[r2SCAN+rVV10] monoclinic GeSeS3 (Pc, monoclinic): formation energy = -0.2 eV/atom
[r2SCAN+U+rVV10] monoclinic Sr3Co2O5Br2 (C2, monoclinic): formation energy = -2.1 eV/atom
[r2SCAN+U] monoclinic Ba2BiCoO5 (P2_1/c, monoclinic): formation energy = -2.1 eV/atom
[r2SCAN+rVV10] rhombohedral SnSbTe (R-3m, rhombohedral): formation energy = -0.2 eV/atom
[r²SCAN] trigonal CuMgMo2N3 (P-3m1, trigonal): formation energy = -0.7 eV/atom
[r2SCAN+rVV10] Cu2CoSe3 (C2/m): formation energy = -0.1 eV/atom
[r²SCAN] LaNbSn2 (Pmmm): formation energy = -0.5 eV/atom
[r2SCANh] tetragonal CaCu2O2 (I4_1/amd, tetragonal): formation energy = -1.6 eV/atom
[r²SCAN] monoclinic Hf5TiC5 (C2/m, monoclinic): formation energy = -0.9 eV/atom
[r²SCAN] MnGeSi2N5 (C2/m): formation energy = -0.7 eV/atom
[r²SCAN] Mn2Ni3Ga (P63/mmc): formation energy = -0.3 eV/atom
[r²SCAN] AlF3 (P42/mnm): formation energy = -3.8 eV/atom [measured: AlF3 (R-3c): formation enthalpy = -1504 kJ/mol (298 K)]
[r²SCAN] tetragonal CsMn8GaGeSe4 (P4/mmm, tetragonal): formation energy = -0.7 eV/atom
[HSE] GeS2 (C2): formation energy = -0.4 eV/atom [measured: GeS2 (phase not stated): formation enthalpy = -125.4 kJ/mol (298 K)]
[r2SCAN+U] monoclinic Na3Cu3O4 (C2/m, monoclinic): formation energy = -1.1 eV/atom
[r²SCAN] monoclinic In2GeO2 (P2_1, monoclinic): formation energy = -1.1 eV/atom
[r²SCAN] orthorhombic Cr8GaGe3C4 (Pmm2, orthorhombic): formation energy = -0.1 eV/atom
[r²SCAN] Ta3Ni2Ga (Fd-3m): formation energy = -0.2 eV/atom
[r2SCAN+rVV10] monoclinic FeScSe3 (C2/m, monoclinic): formation energy = -1.1 eV/atom
[r2SCAN+rVV10] monoclinic TiVO4(NO3) (P2_1/c, monoclinic): formation energy = -2.0 eV/atom
[r2SCAN+rVV10] FeP3N6 (P63mc): formation energy = -0.4 eV/atom
[r²SCAN] Mo4RhB4 (C2/m): formation energy = -0.4 eV/atom
[r²SCAN] AlTiTaO6 (P321): formation energy = -3.3 eV/atom
[r²SCAN] monoclinic Sr2ZnO2(SeO4) (P2_1/c, monoclinic): formation energy = -2.0 eV/atom
[r2SCAN+U] tetragonal BaCa2CuFe2O7 (P4/mmm, tetragonal): formation energy = -2.3 eV/atom
[r²SCAN] orthorhombic LaCoHf2N4 (Pmma, orthorhombic): formation energy = -1.4 eV/atom
[r2SCAN+rVV10] orthorhombic SiP2N4S (Pca2_1, orthorhombic): formation energy = -0.6 eV/atom
[r²SCAN] Ru2MnAl (Fm-3m): formation energy = -0.5 eV/atom
[r²SCAN] trigonal BaScCo3 (P3m1, trigonal): formation energy = -0.1 eV/atom
[r2SCAN+U+rVV10] orthorhombic (H3O)FeO(AsF6)2 (Pnma, orthorhombic): formation energy = -2.0 eV/atom
[r²SCAN] orthorhombic ScRe2CoB3 (Cmcm, orthorhombic): formation energy = -0.4 eV/atom
[r²SCAN] cubic W26Bi (Im-3m, cubic), no spin: formation energy = 0.1 eV/atom